SCAN predicts that the V_O⁰ defect (site 4 of 4) in monoclinic Cl₂MgO₈ [P2₁/c] (44-atom supercell, referenced to the pure elements) (remark: doubtful: it includes the strain energy of another functional's geometry) has a ΔEf of 0.9 eV.

r2SCAN meta-GGA gives the V_Cl⁰ defect (site 2 of 2) in rhombohedral Cl₆LiNa₂Sc [R3] (40-atom supercell, referenced to the pure elements) a ΔEf of 4.4 eV.

DFT-LDA gives the V_F⁰ defect in alpha-PbO2-type F₂Mn (F-rich limit, 24-atom supercell) (remark: doubtful: it includes the strain energy of another functional's geometry) a ΔEf of 6.1 eV.

PET-OMAD-S (machine-learned potential) predicts that a neutral Se-on-Mg antisite in MgSe2 [R-3m] (24-atom cell, Se-rich) (remark: doubtful: the cell's symmetry or starting geometry may have kept it from a lower structure) has a ΔEf of 1.3 eV.

r2SCAN meta-GGA predicts that the V_Al⁰ defect in orthorhombic AlB₄N₅ [Imm2] (50-atom supercell, referenced to the pure elements) has a ΔEf of 6.1 eV.

HSE06 hybrid DFT predicts that the V_Sb⁰ defect (site 5 of 5) in monoclinic AsIn₆Sb₅ [C2] (36-atom supercell, referenced to the pure elements) (remark: doubtful: it includes the strain energy of another functional's geometry) has a ΔEf of 2.9 eV.

HSE06 hybrid DFT gives the V_O⁰ defect (2-fold site) in orthorhombic BaCl₂O₈ [Fddd] (44-atom supercell, referenced to the pure elements) (remark: doubtful: it includes the strain energy of another functional's geometry) a ΔEf of 0.2 eV.

GGA-PBEsol predicts that a neutral Sn-on-Pt antisite (8-fold site) in Pt2Ni3Sn4 [P3m1] (36-atom cell, from the pure elements) has a ΔEf of 1.6 eV.

r2SCAN meta-GGA predicts that the V_Cl⁰ defect in triclinic ClLuO₄W [P-1] (42-atom supercell, referenced to the pure elements) (remark: doubtful: it includes the strain energy of another functional's geometry) has a ΔEf of 3.5 eV.

mBEEF predicts that the Cuᵢ⁰ defect in triclinic As₂In₄PSb [P1] (32-atom supercell, referenced to the pure elements) (remark: doubtful: it includes the strain energy of another functional's geometry) has a ΔEf of 1.5 eV.

r2SCAN+D4 gives the Fᵢ⁰ defect in cubic Al₄CuInO₈ [F-43m] (28-atom supercell, referenced to the pure elements) a ΔEf of -0.9 eV.

GGA-PBEsol gives a neutral Rh vacancy in Fe2Ir9Rh [P4/mmm] (48-atom cell, from the pure elements) (remark: doubtful: the cell isn't fully relaxed) a ΔEf of 1.5 eV.